rev-vdW-DF2 predicts that the AlI3 adsorbate on the IrAl(110) slab with mixed Al–Ir termination and a pre-existing I adlayer of 4.9 atoms/nm² (periodic surface cell of 1.02 square nanometres) has a shortest bond from adsorbate Al to surface Ir of 2.48 Å, a shortest bond from adsorbate I to surface Al of 2.90 Å and a longest Al-I bond length within the adsorbate of 2.68 Å.